Relaxed structures from a DFT study of these cases:
- a 2-atom Zn cluster on α-cristobalite SiO2(101) with 2.4 OSiMe3 and 2.4 OH per nm²
- a single Zn adatom on α-cristobalite SiO2(101) with 2.4 OSiMe3 and 2.4 OH per nm²
- a 3-atom Zn cluster on α-cristobalite SiO2(101) with 2.4 OSiMe3 and 2.4 OH per nm²
- a 4-atom Zn cluster on α-cristobalite SiO2(101) with 2.4 OSiMe3 and 2.4 OH per nm²
- a 5-atom Zn cluster on α-cristobalite SiO2(101) with 2.4 OSiMe3 and 2.4 OH per nm²
- a 6-atom Zn cluster on α-cristobalite SiO2(101) with 2.4 OSiMe3 and 2.4 OH per nm²

They can include metastable forms and reference structures, such as a clean host or a free molecule. Learned potentials proposed many of the starting structures, and made any amorphous part.

A slab (C12H48O64Si36Zn2), relaxed in r2SCAN+rVV10 with the first 40 atoms held:
162
Lattice="12.8567 0 0 -2.0524 12.6918 0 0 0 30.6" pbc="T T F"
H 7.08 2.814 2
H 3.353 5.987 2
H -0.375 9.16 2
H 8.755 12.333 2
H 1.73 0.184 2.474
H 10.859 3.357 2.474
H 7.132 6.53 2.474
H 3.405 9.703 2.474
O 5.86 1.102 3.332
O 2.133 4.275 3.332
O 11.262 7.448 3.332
O 7.535 10.621 3.332
Si 6.589 2.542 3.355
Si 2.862 5.715 3.355
Si -0.866 8.888 3.355
Si 8.264 12.061 3.355
Si 2.254 0.294 3.843
O 9.266 0.518 3.774
Si 11.383 3.467 3.843
O 5.539 3.691 3.774
Si 7.656 6.64 3.843
O 1.812 6.864 3.774
Si 3.929 9.813 3.843
O 10.942 10.037 3.774
O 0 2.816 3.898
O 9.129 5.989 3.898
O 5.402 9.162 3.898
O 1.675 12.335 3.898
Si 5.232 0.017 4.345
O 2.383 1.84 4.29
Si 1.505 3.19 4.345
O 11.512 5.013 4.29
Si 10.634 6.363 4.345
O 7.785 8.186 4.29
Si 6.907 9.536 4.345
O 4.058 11.358 4.29
O 7.806 2.577 4.414
O 4.078 5.75 4.414
O 0.351 8.923 4.414
O 9.48 12.096 4.414
Si 9.104 1.723 4.834
Si 5.377 4.892 4.847
Si 1.649 8.068 4.842
O 10.411 2.671 4.866
O 6.681 5.845 4.866
O 2.957 9.016 4.865
Si 10.778 11.235 4.854
O -0.774 12.19 4.866
O 5.272 0.632 5.838
O 1.543 3.805 5.846
O 10.673 7.002 5.83
O 6.921 10.151 5.848
O 8.88 1.125 6.308
O 5.182 4.296 6.333
O 1.433 7.487 6.329
O 10.588 10.637 6.344
O 9.632 5.052 7.21
Si 4.862 0.167 7.326
O 0.53 1.859 7.267
Si 1.151 3.348 7.347
Si 10.267 6.536 7.321
O 5.903 8.208 7.272
Si 6.523 9.699 7.348
O 2.165 11.377 7.25
O 11.116 0.589 7.619
Si 9.615 1.157 7.74
O 7.387 3.772 7.719
O 3.644 6.94 7.666
Si 5.87 4.312 7.795
Si 2.14 7.509 7.779
O -0.095 10.104 7.771
Si -1.609 10.661 7.823
O 3.744 1.169 7.919
O 9.16 7.538 7.935
O 0.037 4.341 7.969
O 5.416 10.692 7.989
O 6.152 0.228 8.29
Si 12.569 0.882 8.267
O 9.69 2.662 8.335
O 2.439 3.403 8.318
Si 8.886 4.06 8.252
O 11.564 6.572 8.276
Si 5.112 7.217 8.28
O 7.809 9.754 8.316
Si 1.401 10.41 8.307
O 5.906 5.816 8.403
O 2.195 9.004 8.402
O -1.553 12.172 8.406
O 8.768 0.213 8.722
O 5.023 3.347 8.765
O 1.3 6.552 8.759
O 10.375 9.727 8.807
Si 3.659 2.485 8.856
Si -0.066 5.694 8.854
Si 9.019 8.847 8.884
Si 5.345 12.06 8.858
O 12.469 1.509 9.76
O 8.926 4.678 9.751
O 5.054 7.825 9.784
O 1.422 11.055 9.798
H 12.088 2.386 9.866
H 8.429 5.483 9.922
H 4.669 8.698 9.909
H 1.133 11.968 9.909
O 3.417 1.997 10.369
O -0.297 5.322 10.399
O 8.724 8.372 10.383
O 5.159 11.752 10.423
H 7.724 2.188 10.514
H -0.118 8.407 10.502
H 11.041 8.033 10.818
H 6.045 1.829 10.92
H 3.691 5.038 10.954
H 9.964 0.43 11.214
H 6.748 6.109 11.217
C -0.814 8 11.242
C 7.07 1.783 11.291
H 6.404 9.927 11.289
H 0.883 3.533 11.418
H 5.155 4.201 11.474
Si 7.574 0.043 11.732
C 4.108 4.388 11.727
H 2.132 6.819 11.708
Si 3.207 2.76 11.841
Si -0.283 6.296 11.758
Zn -1.451 11.626 11.774
Si 8.024 8.126 11.867
H 8.274 5.618 11.996
C 7.469 6.353 12.003
C 9.408 0.037 12.068
H 0.931 1.902 12.089
C 1.383 2.897 12.149
H -0.794 8.677 12.102
C 6.54 9.221 12.107
H 7.151 2.452 12.153
H 5.629 8.627 12.188
H 7.751 11.738 12.296
C 1.429 6.459 12.463
H 10.414 5.408 12.572
H 4.086 4.941 12.668
H 9.624 0.683 12.924
H 1.818 5.532 12.878
H 3.488 11.981 12.891
C 11.431 5.461 12.964
H 6.938 6.237 12.952
H 6.65 9.797 13.028
H 5.023 1.655 13.139
H 1.184 3.295 13.147
H 11.769 4.437 13.138
H 9.648 9.548 13.073
Zn 0.902 10.554 13.113
H 3.543 0.688 13.153
C 3.937 1.709 13.185
H 10.126 7.851 13.189
C 9.272 8.526 13.188
C 4.545 12.053 13.156
H 1.406 7.204 13.265
H 4.879 11.049 13.421
H 11.403 5.973 13.928
H 4.624 12.682 14.045
H 3.663 2.129 14.157
H 8.79 8.46 14.167

A slab (C12H48O64Si36Zn2), relaxed in r2SCAN+rVV10 with the first 40 atoms held:
162
Lattice="12.8567 0 0 -2.0524 12.6918 0 0 0 30.6" pbc="T T F"
H 7.08 2.814 2
H 3.353 5.987 2
H -0.375 9.16 2
H 8.755 12.333 2
H 1.73 0.184 2.474
H 10.859 3.357 2.474
H 7.132 6.53 2.474
H 3.405 9.703 2.474
O 5.86 1.102 3.332
O 2.133 4.275 3.332
O 11.262 7.448 3.332
O 7.535 10.621 3.332
Si 6.589 2.542 3.355
Si 2.862 5.715 3.355
Si -0.866 8.888 3.355
Si 8.264 12.061 3.355
Si 2.254 0.294 3.843
O 9.266 0.518 3.774
Si 11.383 3.467 3.843
O 5.539 3.691 3.774
Si 7.656 6.64 3.843
O 1.812 6.864 3.774
Si 3.929 9.813 3.843
O 10.942 10.037 3.774
O 0 2.816 3.898
O 9.129 5.989 3.898
O 5.402 9.162 3.898
O 1.675 12.335 3.898
Si 5.232 0.017 4.345
O 2.383 1.84 4.29
Si 1.505 3.19 4.345
O 11.512 5.013 4.29
Si 10.634 6.363 4.345
O 7.785 8.186 4.29
Si 6.907 9.536 4.345
O 4.058 11.358 4.29
O 7.806 2.577 4.414
O 4.078 5.75 4.414
O 0.351 8.923 4.414
O 9.48 12.096 4.414
Si 9.106 1.721 4.841
Si 5.375 4.892 4.845
Si 1.648 8.07 4.836
O 10.409 2.674 4.866
O 6.682 5.842 4.866
O 2.958 9.016 4.865
Si 10.777 11.234 4.851
O -0.775 12.19 4.865
O 5.285 0.638 5.837
O 10.681 6.995 5.831
O 6.955 10.155 5.841
O 1.5 3.797 5.857
O 8.914 1.119 6.322
O 5.155 4.3 6.328
O 1.424 7.486 6.317
O 10.582 10.617 6.331
O 9.626 5.073 7.249
O 5.907 8.212 7.24
O 2.095 11.411 7.2
Si 4.828 0.182 7.317
O 0.463 1.91 7.333
Si 10.264 6.559 7.326
Si 6.521 9.704 7.329
Si 1.115 3.385 7.378
O 3.647 6.941 7.627
O 7.367 3.779 7.67
O 11.094 0.589 7.758
Si 9.589 1.16 7.787
Si 5.854 4.325 7.784
Si 2.155 7.535 7.752
O -0.105 10.056 7.764
Si -1.604 10.657 7.804
O 3.728 1.214 7.888
O 9.15 7.579 7.895
O 5.393 10.71 7.9
O 0.038 4.402 8.036
Si 5.109 7.229 8.25
O 6.089 0.199 8.322
Si 12.581 0.872 8.335
O 2.429 3.438 8.317
Si 8.844 4.074 8.251
O 11.546 6.617 8.299
O 2.239 9.042 8.344
O 7.775 9.765 8.34
Si 1.39 10.418 8.272
O -1.498 12.178 8.336
O 9.638 2.674 8.366
O 5.908 5.831 8.384
O 8.697 0.23 8.748
Si 3.645 2.514 8.848
O 5.016 3.372 8.773
O 1.304 6.616 8.753
O 10.351 9.769 8.806
Si 5.301 12.026 8.838
Si -0.066 5.772 8.892
Si 9.011 8.868 8.87
O 5.025 7.85 9.745
O 8.8 4.693 9.757
O 1.424 11.065 9.76
O 12.597 1.384 9.867
H 8.406 5.563 9.878
H 4.656 8.731 9.86
H 1.034 11.936 9.888
H 12.01 2.097 10.165
H 0.074 8.614 10.27
O 3.411 2.015 10.357
O 8.74 8.343 10.357
O 5.129 11.584 10.375
O -0.272 5.537 10.475
H 7.704 1.987 10.695
H 11.301 8.339 10.868
H 5.996 1.63 10.954
C -0.503 8.308 11.145
H 4.083 4.958 11.176
H 2.463 6.917 11.204
C 6.99 1.548 11.398
H 1.042 3.744 11.388
H 7.828 12.569 11.364
H 6.343 9.738 11.515
Zn 10.414 3.254 11.652
H 5.399 3.905 11.691
Si 0.049 6.626 11.71
Si 5.389 12.469 11.769
Si 3.259 2.707 11.867
C 4.372 4.203 11.911
H 7.369 5.916 11.925
Si 8.27 8.228 11.94
H -0.331 9.064 11.915
H 5.807 8.144 12.033
H 0.891 2.158 12.139
H 9.13 5.882 12.072
C 1.867 6.702 12.094
C 1.465 3.088 12.151
C 6.562 8.914 12.194
C 7.193 12.407 12.239
H 7.011 2.158 12.306
C 8.229 6.417 12.379
H 2.237 5.78 12.538
H 9.697 10.147 12.595
H 7.483 11.463 12.703
H 3.27 11.66 12.735
H 2.044 7.51 12.81
H 4.363 4.68 12.895
H 3.274 0.502 12.98
H 9.468 0.515 12.953
C 9.494 9.152 12.998
H 4.855 1.275 13.136
C 3.782 1.457 13.138
H 1.321 3.56 13.126
H 10.912 6.067 13.115
H 10.445 8.627 13.084
C 4.309 11.691 13.065
C -0.86 6.043 13.228
H 6.465 9.281 13.219
H 4.627 10.664 13.254
H -0.575 5.019 13.482
H 8.128 6.301 13.463
H 9.09 9.277 14.007
H 4.351 12.236 14.01
H 3.506 1.812 14.134
Zn 9.145 3.403 14.127
H -0.605 6.68 14.08

A slab (C12H48O64Si36Zn2), relaxed in r2SCAN+rVV10 with the first 40 atoms held:
162
Lattice="12.8567 0 0 -2.0524 12.6918 0 0 0 30.6" pbc="T T F"
H 7.08 2.814 2
H 3.353 5.987 2
H -0.375 9.16 2
H 8.755 12.333 2
H 1.73 0.184 2.474
H 10.859 3.357 2.474
H 7.132 6.53 2.474
H 3.405 9.703 2.474
O 5.86 1.102 3.332
O 2.133 4.275 3.332
O 11.262 7.448 3.332
O 7.535 10.621 3.332
Si 6.589 2.542 3.355
Si 2.862 5.715 3.355
Si -0.866 8.888 3.355
Si 8.264 12.061 3.355
Si 2.254 0.294 3.843
O 9.266 0.518 3.774
Si 11.383 3.467 3.843
O 5.539 3.691 3.774
Si 7.656 6.64 3.843
O 1.812 6.864 3.774
Si 3.929 9.813 3.843
O 10.942 10.037 3.774
O 0 2.816 3.898
O 9.129 5.989 3.898
O 5.402 9.162 3.898
O 1.675 12.335 3.898
Si 5.232 0.017 4.345
O 2.383 1.84 4.29
Si 1.505 3.19 4.345
O 11.512 5.013 4.29
Si 10.634 6.363 4.345
O 7.785 8.186 4.29
Si 6.907 9.536 4.345
O 4.058 11.358 4.29
O 7.806 2.577 4.414
O 4.078 5.75 4.414
O 0.351 8.923 4.414
O 9.48 12.096 4.414
Si 9.104 1.724 4.833
Si 5.376 4.891 4.845
Si 1.65 8.067 4.843
O 10.411 2.671 4.866
O 6.681 5.844 4.866
O 2.955 9.019 4.865
Si 10.776 11.235 4.853
O -0.773 12.188 4.866
O 5.282 0.641 5.834
O 1.54 3.803 5.846
O 10.682 7.001 5.83
O 6.913 10.145 5.852
O 8.881 1.13 6.309
O 5.174 4.277 6.322
O 1.46 7.476 6.331
O 10.564 10.645 6.341
O 9.578 5.08 7.195
O 2.11 11.425 7.231
Si 4.835 0.204 7.319
O 0.492 1.89 7.286
Si 1.126 3.375 7.349
Si 10.232 6.555 7.314
O 5.843 8.248 7.292
Si 6.49 9.727 7.359
O 11.096 0.583 7.646
Si 9.604 1.181 7.746
O 7.372 3.728 7.719
Si 5.869 4.313 7.78
O 3.626 6.941 7.777
Si 2.127 7.53 7.8
O -0.128 10.104 7.754
Si -1.638 10.675 7.821
O 3.723 1.231 7.878
O 0.019 4.392 7.941
O 9.128 7.582 7.886
O 5.403 10.756 7.975
Si 8.864 4.071 8.242
O 6.097 0.25 8.317
Si 12.551 0.891 8.282
O 9.707 2.694 8.318
O 2.402 3.437 8.337
O 5.956 5.831 8.331
O 11.502 6.581 8.307
Si 5.125 7.218 8.316
O 7.769 9.771 8.34
Si 1.363 10.437 8.273
O 2.18 9.047 8.372
O -1.557 12.187 8.399
O 8.722 0.28 8.736
Si 3.636 2.523 8.849
O 4.992 3.399 8.776
O 1.24 6.615 8.78
O 10.342 9.753 8.81
Si -0.103 5.721 8.859
Si 8.992 8.861 8.874
Si 5.313 12.103 8.868
O 8.89 4.695 9.739
O 12.453 1.502 9.78
O 5.182 7.752 9.84
O 1.37 11.086 9.771
H 12.09 2.386 9.893
H 8.375 5.491 9.904
H 1.044 11.987 9.884
H 4.55 8.412 10.17
O 3.404 2 10.353
O -0.314 5.308 10.398
O 8.731 8.342 10.365
O 5.144 11.815 10.443
H 7.722 2.283 10.539
H -0.022 8.348 10.558
H 11.108 8.089 10.819
H 6.056 1.877 10.95
H 3.646 5.025 11.019
H 9.987 0.578 11.111
H 6.386 9.899 11.226
C 7.085 1.849 11.313
H 6.686 6.167 11.267
C -0.766 7.987 11.276
H 0.843 3.483 11.448
Zn 2.842 9.557 11.539
H 5.107 4.196 11.557
Si 7.631 0.114 11.723
Si 3.173 2.719 11.843
C 4.051 4.361 11.788
Si -0.345 6.247 11.781
H 2.093 6.646 11.904
Si 8.042 8.143 11.861
C 9.48 0.12 11.962
H 0.905 1.817 12.022
H 8.218 5.628 12.002
C 7.438 6.389 12.03
C 1.344 2.81 12.145
H -0.731 8.66 12.139
C 6.603 9.296 12.106
H 7.845 11.814 12.101
H 7.157 2.504 12.187
H 5.697 8.733 12.342
H 10.287 5.391 12.45
C 1.321 6.313 12.602
H 3.996 4.89 12.742
H 9.729 0.709 12.85
C 11.282 5.41 12.896
H 6.803 9.971 12.939
H 11.593 4.373 13.049
H 1.634 5.363 13.031
H 6.934 6.295 12.997
H 9.716 9.549 13.011
H 3.546 0.603 13.06
H 5.001 1.607 13.119
H 3.624 12.091 13.062
C 3.913 1.63 13.151
H 1.133 3.148 13.162
H 10.148 7.846 13.181
C 9.314 8.543 13.16
C 4.702 12.142 13.225
H 1.28 7.049 13.412
Zn 1.023 10.488 13.366
H 5.046 11.139 13.479
H 11.216 5.886 13.876
H 6.925 0.096 14.091
H 3.616 1.988 14.141
H 8.834 8.523 14.143

A slab (C12H48O64Si36Zn2), relaxed in PBEsol with the first 40 atoms held:
162
Lattice="12.8567 0 0 -2.0524 12.6918 0 0 0 30.6" pbc="T T F"
H 7.08 2.814 2
H 3.353 5.987 2
H -0.375 9.16 2
H 8.755 12.333 2
H 1.73 0.184 2.474
H 10.859 3.357 2.474
H 7.132 6.53 2.474
H 3.405 9.703 2.474
O 5.86 1.102 3.332
O 2.133 4.275 3.332
O 11.262 7.448 3.332
O 7.535 10.621 3.332
Si 6.589 2.542 3.355
Si 2.862 5.715 3.355
Si -0.866 8.888 3.355
Si 8.264 12.061 3.355
Si 2.254 0.294 3.843
O 9.266 0.518 3.774
Si 11.383 3.467 3.843
O 5.539 3.691 3.774
Si 7.656 6.64 3.843
O 1.812 6.864 3.774
Si 3.929 9.813 3.843
O 10.942 10.037 3.774
O 0 2.816 3.898
O 9.129 5.989 3.898
O 5.402 9.162 3.898
O 1.675 12.335 3.898
Si 5.232 0.017 4.345
O 2.383 1.84 4.29
Si 1.505 3.19 4.345
O 11.512 5.013 4.29
Si 10.634 6.363 4.345
O 7.785 8.186 4.29
Si 6.907 9.536 4.345
O 4.058 11.358 4.29
O 7.806 2.577 4.414
O 4.078 5.75 4.414
O 0.351 8.923 4.414
O 9.48 12.096 4.414
Si 9.105 1.722 4.846
O 10.417 2.672 4.883
Si 5.378 4.889 4.858
O 6.686 5.846 4.883
Si 1.653 8.067 4.852
O 2.962 9.019 4.882
Si 10.779 11.235 4.865
O -0.767 12.19 4.882
O 5.303 0.631 5.849
O 10.684 6.994 5.843
O 1.528 3.797 5.861
O 6.92 10.133 5.866
O 8.87 1.125 6.328
O 5.167 4.274 6.343
O 1.443 7.481 6.347
O 10.57 10.649 6.364
O 9.583 5.07 7.23
Si 4.866 0.192 7.345
O 0.502 1.874 7.322
Si 10.244 6.548 7.339
O 5.87 8.238 7.349
O 2.147 11.405 7.256
Si 1.132 3.366 7.376
Si 6.516 9.722 7.388
O 11.1 0.566 7.646
O 7.373 3.712 7.729
Si 9.607 1.175 7.767
Si 5.868 4.308 7.808
O 3.636 6.933 7.752
Si 2.134 7.525 7.812
O -0.106 10.11 7.773
Si -1.622 10.678 7.848
O 3.742 1.22 7.897
O 9.134 7.572 7.923
O 0.018 4.37 8.001
O 5.423 10.754 8.003
Si 12.542 0.885 8.321
O 9.724 2.688 8.35
Si 8.861 4.06 8.279
O 11.519 6.583 8.336
Si 1.385 10.437 8.315
O 6.117 0.247 8.372
O 2.422 3.438 8.355
O 5.962 5.823 8.378
Si 5.118 7.21 8.358
O 2.194 9.034 8.421
O 7.803 9.786 8.369
O -1.553 12.183 8.458
O 8.744 0.284 8.794
O 5.007 3.392 8.83
O 1.268 6.598 8.808
Si 3.646 2.509 8.882
Si -0.09 5.717 8.907
Si 9.016 8.858 8.914
O 10.38 9.737 8.851
Si 5.338 12.091 8.923
O 12.407 1.496 9.825
O 8.869 4.651 9.795
O 1.395 11.084 9.819
H 12.036 2.391 9.906
O 5.111 7.71 9.9
H 1.113 12.012 9.915
H 8.387 5.479 9.96
H 4.469 8.39 10.213
O 3.392 1.96 10.377
O 8.757 8.347 10.414
O -0.301 5.342 10.466
O 5.183 11.762 10.5
H 0.187 8.425 10.599
H 7.862 2.252 10.841
H 11.305 8.208 10.923
H 10.099 0.309 11.201
H 6.171 1.814 11.18
C -0.545 8.075 11.346
H 0.926 3.539 11.546
H 3.958 4.795 11.544
H 6.422 9.874 11.514
C 7.201 1.747 11.564
H 6.963 6.015 11.626
Zn 2.932 9.584 11.583
H 2.326 6.573 11.669
Si -0.144 6.321 11.827
Si 5.664 12.668 11.839
H 0.771 1.829 12.003
Si 3.144 2.471 11.954
Si 8.183 8.145 11.966
H 5.264 3.727 12.118
H 8.667 5.658 12.051
C 7.513 12.584 12.069
C 1.326 2.757 12.209
C 4.199 3.981 12.245
C 7.821 6.335 12.241
H 5.737 8.4 12.221
H -0.453 8.742 12.223
H 7.869 11.555 12.233
C 6.601 9.081 12.256
H 7.254 2.317 12.507
C 1.607 6.308 12.462
H 3.203 0.126 12.791
H 10.531 5.625 12.825
H 1.903 5.341 12.893
H 9.767 9.804 12.92
H 9.849 0.488 12.953
H 4.779 0.942 13.029
C 3.688 1.081 13.065
C 11.589 5.591 13.12
H 10.377 8.154 13.186
C 9.469 8.772 13.164
H 3.712 11.868 13.186
H 1.129 3.052 13.253
H 4.062 4.369 13.268
H 11.861 4.536 13.291
H 7.518 6.198 13.293
H 1.696 7.074 13.254
H 6.635 9.543 13.255
C 4.803 11.942 13.328
H 5.175 10.931 13.551
Zn 1.454 10.129 13.846
H 3.413 1.301 14.11
H 11.697 6.128 14.076
H 9.039 8.78 14.18
H 4.978 12.575 14.214

A slab (C12H48O64Si36Zn2), relaxed in rev-vdW-DF2 with the first 40 atoms held:
162
Lattice="12.8567 0 0 -2.0524 12.6918 0 0 0 30.6" pbc="T T F"
H 7.08 2.814 2
H 3.353 5.987 2
H -0.375 9.16 2
H 8.755 12.333 2
H 1.73 0.184 2.474
H 10.859 3.357 2.474
H 7.132 6.53 2.474
H 3.405 9.703 2.474
O 5.86 1.102 3.332
O 2.133 4.275 3.332
O 11.262 7.448 3.332
O 7.535 10.621 3.332
Si 6.589 2.542 3.355
Si 2.862 5.715 3.355
Si -0.866 8.888 3.355
Si 8.264 12.061 3.355
Si 2.254 0.294 3.843
O 9.266 0.518 3.774
Si 11.383 3.467 3.843
O 5.539 3.691 3.774
Si 7.656 6.64 3.843
O 1.812 6.864 3.774
Si 3.929 9.813 3.843
O 10.942 10.037 3.774
O 0 2.816 3.898
O 9.129 5.989 3.898
O 5.402 9.162 3.898
O 1.675 12.335 3.898
Si 5.232 0.017 4.345
O 2.383 1.84 4.29
Si 1.505 3.19 4.345
O 11.512 5.013 4.29
Si 10.634 6.363 4.345
O 7.785 8.186 4.29
Si 6.907 9.536 4.345
O 4.058 11.358 4.29
O 7.806 2.577 4.414
O 4.078 5.75 4.414
O 0.351 8.923 4.414
O 9.48 12.096 4.414
Si 9.104 1.72 4.849
O 10.419 2.671 4.892
Si 5.377 4.886 4.866
O 6.688 5.845 4.893
Si 1.65 8.064 4.861
O 2.964 9.017 4.892
Si 10.777 11.23 4.873
O -0.766 12.189 4.892
O 5.294 0.64 5.848
O 10.692 7.006 5.841
O 1.543 3.811 5.856
O 6.909 10.148 5.869
O 8.858 1.113 6.328
O 5.167 4.267 6.353
O 1.424 7.471 6.355
O 10.558 10.629 6.368
O 9.553 5.081 7.202
Si 4.822 0.208 7.338
O 0.476 1.883 7.294
Si 10.216 6.564 7.329
O 5.818 8.249 7.322
O 2.1 11.416 7.255
Si 1.105 3.381 7.362
Si 6.468 9.738 7.385
O 11.088 0.536 7.652
Si 9.599 1.165 7.767
O 7.363 3.698 7.774
Si 5.857 4.305 7.827
O 3.606 6.891 7.764
Si 2.111 7.516 7.826
O -0.127 10.061 7.797
O 3.691 1.25 7.861
O -0.027 4.4 7.936
O 9.091 7.599 7.877
Si -1.637 10.658 7.859
O 5.366 10.769 8.002
Si 12.542 0.878 8.305
O 9.738 2.689 8.336
Si 8.869 4.062 8.276
Si 5.093 7.208 8.345
Si 1.368 10.428 8.327
O 6.066 0.276 8.378
O 2.368 3.459 8.383
O 5.963 5.833 8.384
O 11.466 6.596 8.364
O 2.209 9.036 8.42
O 7.739 9.79 8.398
O -1.535 12.18 8.438
O 8.711 0.29 8.788
O 4.968 3.403 8.841
O 1.222 6.613 8.831
Si 3.603 2.518 8.879
Si -0.131 5.712 8.897
Si 8.967 8.856 8.911
O 10.329 9.75 8.868
Si 5.29 12.114 8.924
O 12.415 1.499 9.809
O 8.922 4.685 9.785
O 1.368 11.089 9.827
H 12.01 2.378 9.904
O 5.083 7.746 9.883
H 1.039 12.001 9.931
H 8.423 5.503 9.952
H 4.456 8.445 10.153
O 3.357 1.942 10.372
O -0.329 5.258 10.438
O 8.713 8.282 10.396
O 5.141 11.819 10.511
H 7.822 2.339 10.686
H 0.016 8.297 10.706
H 11.116 8.068 10.883
H 6.132 1.904 11.018
H 10.063 0.519 11.105
H 3.588 4.944 11.223
H 6.357 9.878 11.236
H 6.618 6.119 11.309
C 7.154 1.869 11.423
C -0.775 7.936 11.384
H 0.765 3.36 11.547
H 5.061 4.092 11.749
Si 7.697 0.113 11.794
Si 3.111 2.582 11.91
Si -0.412 6.165 11.858
Si 8.001 8.101 11.901
Zn 2.752 9.494 11.912
C 9.562 0.084 11.981
C 3.99 4.235 11.965
H 0.827 1.667 12.071
H 8.148 5.568 12.068
C 7.372 6.346 12.079
C 6.57 9.276 12.128
H 7.911 11.764 12.133
C 1.274 2.66 12.223
H 2.043 6.536 12.162
H 7.187 2.493 12.332
H -0.757 8.589 12.271
H 10.188 5.25 12.364
H 5.652 8.72 12.378
C 1.212 6.177 12.786
H 3.512 0.364 12.945
H 9.845 0.691 12.858
C 11.153 5.291 12.887
H 3.905 4.706 12.957
H 6.786 9.963 12.958
C 3.853 1.394 13.143
H 4.948 1.405 13.127
H 11.484 4.255 13.058
H 6.856 6.272 13.052
H 9.682 9.508 13.073
H 1.486 5.198 13.195
C 9.263 8.501 13.225
H 3.747 12.027 13.226
H 1.074 2.967 13.261
H 10.094 7.791 13.274
C 4.83 12.155 13.351
H 1.11 6.878 13.631
H 5.244 11.186 13.657
H 11.002 5.76 13.87
Zn 0.827 10.337 14.098
H 7.041 0.177 14.177
H 3.528 1.657 14.162
H 8.755 8.499 14.203

A slab (C12H48O64Si36Zn2), relaxed in PBEsol with the first 40 atoms held:
162
Lattice="12.8567 0 0 -2.0524 12.6918 0 0 0 30.6" pbc="T T F"
H 7.08 2.814 2
H 3.353 5.987 2
H -0.375 9.16 2
H 8.755 12.333 2
H 1.73 0.184 2.474
H 10.859 3.357 2.474
H 7.132 6.53 2.474
H 3.405 9.703 2.474
O 5.86 1.102 3.332
O 2.133 4.275 3.332
O 11.262 7.448 3.332
O 7.535 10.621 3.332
Si 6.589 2.542 3.355
Si 2.862 5.715 3.355
Si -0.866 8.888 3.355
Si 8.264 12.061 3.355
Si 2.254 0.294 3.843
O 9.266 0.518 3.774
Si 11.383 3.467 3.843
O 5.539 3.691 3.774
Si 7.656 6.64 3.843
O 1.812 6.864 3.774
Si 3.929 9.813 3.843
O 10.942 10.037 3.774
O 0 2.816 3.898
O 9.129 5.989 3.898
O 5.402 9.162 3.898
O 1.675 12.335 3.898
Si 5.232 0.017 4.345
O 2.383 1.84 4.29
Si 1.505 3.19 4.345
O 11.512 5.013 4.29
Si 10.634 6.363 4.345
O 7.785 8.186 4.29
Si 6.907 9.536 4.345
O 4.058 11.358 4.29
O 7.806 2.577 4.414
O 4.078 5.75 4.414
O 0.351 8.923 4.414
O 9.48 12.096 4.414
Si 1.65 8.069 4.847
Si 9.107 1.72 4.852
O 10.416 2.674 4.883
Si 5.377 4.89 4.859
O 6.688 5.844 4.883
O 2.964 9.016 4.882
Si 10.78 11.233 4.863
O -0.769 12.192 4.882
O 5.298 0.637 5.848
O 10.691 6.989 5.844
O 1.499 3.787 5.87
O 6.962 10.151 5.854
O 8.896 1.127 6.343
O 1.405 7.494 6.337
O 5.16 4.304 6.356
O 10.577 10.622 6.352
O 2.11 11.41 7.218
Si 4.849 0.183 7.338
O 9.653 5.053 7.271
Si 10.284 6.548 7.348
O 5.925 8.201 7.262
O 0.476 1.901 7.384
Si 1.127 3.383 7.404
Si 6.542 9.697 7.353
O 3.647 6.945 7.61
O 11.093 0.583 7.748
O 7.373 3.793 7.716
Si 9.587 1.163 7.809
Si 5.853 4.337 7.825
Si 2.154 7.546 7.77
O -0.096 10.059 7.776
Si -1.601 10.657 7.83
O 3.744 1.216 7.917
O 9.153 7.554 7.928
O 5.409 10.698 7.942
O 0.047 4.405 8.066
O 2.447 3.451 8.344
Si 8.857 4.081 8.299
O 11.561 6.624 8.339
Si 5.095 7.24 8.276
Si 1.396 10.429 8.303
O 6.107 0.198 8.359
Si 12.565 0.868 8.378
O 9.644 2.67 8.419
O 5.893 5.84 8.446
O 2.251 9.05 8.385
O 7.798 9.757 8.373
O -1.504 12.172 8.395
O 8.716 0.229 8.797
O 5.028 3.377 8.832
O 1.326 6.625 8.799
O 10.378 9.746 8.845
Si 3.653 2.514 8.891
Si -0.047 5.774 8.937
Si 9.03 8.847 8.91
Si 5.319 12.018 8.888
O 8.835 4.702 9.81
O 4.966 7.878 9.769
H 4.619 8.784 9.838
O 1.422 11.076 9.798
O 12.532 1.359 9.923
H 8.529 5.62 9.916
H 1.069 11.978 9.901
H 11.937 2.09 10.206
O 3.394 1.994 10.394
O 8.774 8.316 10.406
O 5.147 11.569 10.43
O -0.246 5.524 10.527
H 0.248 8.667 10.485
H 7.704 2.002 10.93
H 11.427 8.361 10.987
H 5.983 1.597 11.139
H 2.56 6.771 11.239
C -0.38 8.298 11.31
H 9.904 0.016 11.448
H 1.028 3.716 11.527
C 6.981 1.496 11.592
H 4.163 4.766 11.612
Zn 10.473 3.245 11.692
H 6.38 9.725 11.724
Si 0.136 6.577 11.793
H 5.875 8.032 11.882
Si 5.422 12.411 11.86
Si 3.172 2.502 11.976
H 7.535 5.848 12.039
Si 8.331 8.204 12.008
H 0.758 2.053 12.093
H 9.317 5.897 12.145
C 1.964 6.575 12.144
C 1.386 2.948 12.229
H 5.38 3.601 12.185
H -0.237 8.995 12.152
C 4.334 3.925 12.302
C 6.585 8.784 12.255
C 7.234 12.387 12.303
C 8.389 6.395 12.472
H 6.984 2.038 12.555
H 2.298 5.625 12.583
H 9.641 10.224 12.637
H 7.59 11.404 12.643
H 2.984 0.168 12.792
H 3.348 11.457 12.833
H 2.185 7.376 12.87
C 9.511 9.209 13.045
H 9.46 0.417 13.122
H 4.633 0.793 13.061
C 3.567 1.058 13.081
H 10.504 8.742 13.114
C 4.395 11.554 13.156
H 1.237 3.32 13.257
H 4.209 4.304 13.329
C -0.75 5.962 13.316
H 11.013 6.058 13.256
H 6.401 8.94 13.33
H 4.783 10.541 13.343
H -0.509 4.902 13.499
H 8.316 6.288 13.567
H 3.3 1.304 14.122
H 9.109 9.306 14.067
H 4.416 12.109 14.108
Zn 9.194 3.353 14.171
H -0.411 6.538 14.193
